Simulation summary

When layered hexagonal Zn0.67Mg0.33O doped with 16.7 cat% Be, held flat (stress-free, one quasi-random Zn24Mg16Be8O48 cell) is calculated with r2SCAN+rVV10 (remark: not checked against measurements), the relative energy with respect to the wurtzite phase is 98.9 meV per formula unit.
When one HCl molecule in densified amorphous SiO2 network (at one cell's bottleneck, in a ring of 9 Si and 9 O atoms, centred 1.99 Å from the nearest atom of the undisturbed glass, closest contact H to O 1.51 Å) is calculated with r2SCAN on r2SCAN+rVV10 geometries (remark: not checked against measurements; the glass is a bond-switching model; for the intact gas, which may also react with the glass; the top is approximate, as no saddle converged), the E_a for permeation (highest transition state on the easiest route through the glass vs. the free gas) is 2.56 eV and the energy barrier for diffusion along the easiest path through the glass (highest point minus lowest-energy site) is 2.25 eV.
When the step Al(acac)(CH3)2_ads → Al(CH3)2_ads + acac_ads on the Al/Rh-terminated RhAl(110) slab (acac: acetylacetonate) is calculated with harmonic transition-state theory on optB88-vdW//rev-vdW-DF2 (remark: the same calculation in rev-vdW-DF2 missed its lab check on barriers; only an estimate, as no saddle converged), the log10(k_f/s⁻¹) at 200 °C is 2.8, the log10(k_f/s⁻¹) at 300 °C is 5.0, the log10(k_f/s⁻¹) at 400 °C is 6.6, the log10 of the reverse rate constant in s⁻¹ at 300 °C, per site at unit coverages is 10.9 and the log₁₀ of the surface reaction probability per collision from the gas phase at 300 °C is -2.8.
When the point defect Sc_Hf in m-hafnium dioxide (charge 0, spin 1/2, about C1 symmetry, nucleus: O with 2 Hf at 2.02 to 2.10 Å and 1 Sc at 2.05 Å, 2.76 Å from the atom with the most spin) is calculated with r2SCAN on HSE06 geometries (remark: a lower, rearranged state exists; in a test radical the isotropic part was over 25% off the all-electron value), the Fermi contact hyperfine coupling a_iso of ¹⁷O is -9.42 MHz and the ¹⁷O anisotropic hfi parameter (A∥ − a)/2 is -8.86 MHz.
When the reaction Rh(hfac)* → Rh(CF3C(O)CC(CF3)O)* + H* on Rh(111) (hfac: hexafluoroacetylacetonate) is calculated with harmonic transition-state theory on RPBE//rev-vdW-DF2, the log10(k_f/s⁻¹) at 200 °C is 3.5, the log10(k_f/s⁻¹) at 300 °C is 5.2, the log10(k_f/s⁻¹) at 400 °C is 6.4 and the log10 of the reverse rate constant in s⁻¹ at 300 °C, per site at unit coverages is 5.0.
When the reaction HfCl4 → HfCl3* + Cl* at a full inhibitor layer of butanethiol (bound by BuSH → C4H9* + S* + ½ H2; 2.7 per nm²), less one molecule per cell, on bare W(110) (1.48 nm² cell, gas at 10 Pa) is calculated with transition-state theory on rev-vdW-DF2//r2SCAN+rVV10 (remark: not checked against measurements; an unconfirmed saddle; with estimated vibrations), the log k_b (base 10, backward reaction, s⁻¹) at 250 °C is 9.8 and the log10 of the probability of reaction per gas-surface collision at 250 °C is 0.0.
When an adlayer of atomic C on Al-terminated Al3Ti(110) (1.4 nm² cell) is calculated with rev-vdW-DF2 (remark: the surface itself rearranges; lies above a mixture of thinner and denser layers in rev-vdW-DF2; may be far too high, as forms that rebuild the surface were set aside), the work function at a coverage of 8.6 per nm² is 4.08 eV.
When [MoOF5(OH)]³⁻ in aqueous solution (pentagonal bipyramidal, doublet) is calculated with B3LYP-D4/C-PCM with no outer waters, the minimum molybdenum-to-fluorine bond distance is 1.997 angstrom, the maximum Mo–F bond length is 2.140 angstrom, the Mo–oxo bond length is 1.793 angstrom and the bond distance between molybdenum and the hydroxyl oxygen is 2.006 angstrom.
We ran r2SCAN on Mg on Zn's site next to interstitial H in InGaZnO4 (space group P2/m) (Ga and Zn ordered in rows, charge +1, C1 symmetry, local vibrational mode: the 3rd highest of 3, a bend or wag of H across its bond to O) (remark: may lie within the host's longitudinal optical band) and found that its harmonic frequency ω is 707 1/cm.
When [Ta(C2H3O2)2(OH)3] (solvent: water) (pentagonal bipyramidal, singlet, ligand bound by 4 carboxyl O; ligand, in any protonation state: acetate) is calculated with B3LYP-D4/C-PCM with 12 explicit outer waters, the average distance from tantalum to the coordinated carboxyl oxygen is 2.231 angstrom, the mean tantalum–oxygen distance for coordinated OH⁻ is 1.913 angstrom, the number of H-bonds donated to outer-shell waters is 3 and the number of HOH···solute hydrogen bonds from the outer waters is 6.
We ran CCSD(T)//ωB97X-D3(BJ) on the gas-phase dissociative ionization e⁻ + GeH(SiH3) → GeH⁺ + SiH3 + 2 e⁻ (remark: not checked against measurements) and found that its thermodynamic threshold (T = 0 K) is 10.18 eV.
When the splitting of the silicon model compound Si(OH)3-SiH2OH at the Si-Si bond by the F⁻ anion in water (3 further explicit waters, etchant at 1 mol/L, associative path) is calculated with ωB97M-V/SMD//B3LYP-D4 (remark: this method missed its lab check; a lower path may exist), the ΔE‡_elec(gas) contribution to ΔG‡ (25 °C) is -136.6 kJ mol⁻¹, the continuum solvation correction ΔΔG_solv to the free-energy barrier at 25 °C is 110.5 kJ mol⁻¹, the zero-point energy contribution to the Gibbs free energy of activation at 25 °C is 17.6 kJ mol⁻¹, the thermal enthalpy contribution to the Gibbs free energy of activation at 25 °C is -6.9 kJ mol⁻¹ and the −TΔS‡ at 25 °C is 70.6 kJ mol⁻¹.
We ran r2SCAN+rVV10//rev-vdW-DF2 on Ru(dmbd)(CO)3 adsorbed on Ru(0001) precovered with 5.0 O per nm² (1.59 nm² cell, dmbd: 2,3-dimethylbutadiene) (remark: the same calculation in rev-vdW-DF2 missed its lab check on clean surfaces; a ligand is bound by another atom than usual; an adsorbed state may be short-lived) and found that its change in adsorption energy relative to the clean surface (positive = weaker binding) is 0.88 eV.
When a (10-15) twin boundary in TaN with the WC structure is calculated with r2SCAN (remark: not checked against measurements), the reversible work of separation into plain, relaxed crystal faces is 5.19 J m⁻² and the work of separation of the perfect crystal along the grain boundary planes is 7.74 J m⁻².
When a surface N atom (bonded to H and 2 Si; 0.4 Å below the adsorbate-free surface's top heavy atom) beside reacted SiMe3(NMe2) (split into C4H11NSi (on N and Si), H (on N) and CH3 (on Si)) on bare (0001) face of beta-Si3N4 (coverage 0.67 per nm²) is calculated with HSE06 ΔSCF on r2SCAN+rVV10 geometries (remark: its lab check passed, but had no case like this; the surface is metastable, as it has a lower form; other products may be lower), the N 1s core-level binding energy (CLBE, from the surface's pre-adsorption vacuum level, aligned to one measured peak) is 403.76 eV and the E_B(N 1s) − E_B(substrate N 1s) is 1.10 eV.
We ran r2SCAN on a knocked-on nitrogen atom in AlN (aluminium nitride) (space group P63mc) (wurtzite structure, bonded to 4 Al, 192-atom cell at 0 K, kicked about 3° off [0001], 69° from pointing at a bonded neighbour, on a line that passes 0.2 Å from the Al atom 3.1 Å ahead, one trajectory after a recoil of 74 eV) (remark: not checked against measurements) and found that its stored defect energy after relaxation is 9.61 eV.